DFT results

With r²SCAN+rVV10, we obtain for the etch step (*N)SiF3 + HF(g) + HF(g) → *NH + HF(g) + SiF4(g) (HF breaking the last Si-N back bond, with a second HF as the proton's relay; once the site has reacted with 2 HF; the site also has a dative bond to *NH2) on β-Si3N4(10-10) with 4.5 NH2 and 4.5 NH per nm² (1.32 nm² cell) a highest occupied level of the slab relative to the vacuum level before reaction of -4.98 eV, a lowest unoccupied orbital energy of the initial slab on the absolute vacuum scale of -0.89 eV, an E_HOMO of the reacted slab (E_vac = 0, any gas product removed) of -4.73 eV and a vacuum-referenced energy of the slab's lowest unoccupied state after reaction and desorption of any volatile product of -0.75 eV.
Calculations on the etch step (*Si)(*SiH)2Si• + CH3Cl(g) → (*Si)(*SiH)2SiCl + CH3(g) (the dangling bond taking Cl from CH3Cl) on Si(110), with one H on each top Si atom (1.25 nm² cell) with r²SCAN+rVV10 (remark: its k-points omit Γ, so the gap may be too wide) yield a highest occupied level of the slab relative to the vacuum level before reaction of -5.07 eV, a lowest unoccupied orbital energy of the initial slab on the absolute vacuum scale of -3.87 eV and an E_HOMO of the reacted slab (E_vac = 0, any gas product removed) of -5.47 eV.